Ag2SiTe2Se (Cmc21, orthorhombic) was studied in HSEsol, where its net spin moment equals 0.0 Bohr magnetons per atom. Within r2SCANh, SrCu2O4 (I41/a) is found to have a calculated direct band gap of 1.94 eV, a bandgap calculated with spin–orbit coupling (SOC) of 1.94 eV, a D_calc of 5.57 g/cc and an energy relative to competing phases of -39 meV/atom. Ba2YbSc2S6 (C2/c, monoclinic) was studied in HSE06, where its calculated energy band gap equals 1.3 eV. BaMn2VO4(AsO4) (Ibca) was studied in r2SCAN+U, where its average volume per atom equals 13 Å³/atom. Within r2SCAN, the (301) surface plane of Sn3Te2Se (Pnma, orthorhombic) is found to have a surface formation energy of 0.2 J m⁻². Within r2SCAN, with HSE06's ε∞, TiGeWO6 (Cmmm) is found to have a wavenumber of the highest vibrational mode at the Brillouin zone center with TO–LO splitting of 903 cm-1. Sc2AsTe (P63/mmc, hexagonal) was studied in r2SCAN+rVV10, where its ΔH_f equals -1.6 eV atom⁻¹. K2AgGaAs2 (Ibam, orthorhombic) was studied in r2SCAN, where its optical dielectric constant calculated with r2SCAN equals 8.64. Mg4NiO5 (P63/mmc) was studied in r2SCAN+U, where its ΔH_f equals -2.7 eV atom⁻¹. Nb9PS8 (P-6m2) (spin-orbit: if heavy) was studied in r2SCAN, where its r2SCAN resistivity of a square wire of width 8 nm at room temperature, including any spin-orbit correction equals 25.1 μΩ·cm. Within r2SCAN+U, copper(II) tantalate (C2/m, monoclinic) is found to have a calculated energy band gap of 1.9 eV. Experiment gives CuTa2O6 (phase not stated) a band gap of 2.4 eV (approximate). Cu3Hg2Ga3Si4Te16 (P-4, tetragonal) (temperature: 300) was studied in r2SCAN, where its max. principal κ_L (300 K, BTE, r2SCAN) equals 1.89 W/(m K), its isotope-pure κ_ph at room temperature, averaged over directions (BTE, r2SCAN) equals 1.59 W/(m K), its four-phonon (4ph) share of scattering among the phonons responsible for heat transport at room temperature from the Peierls–Boltzmann equation in r2SCAN equals 12.0 %, its phonon mean free path at 50% cumulative lattice thermal conductivity at room temperature (BTE, r2SCAN) equals 95.3 nm, its κ_L along a at room temperature (BTE, r2SCAN) equals 1.42 W/(m K) and its κ_lat,b (300 K, BTE, r2SCAN) equals 1.42 W/(m K).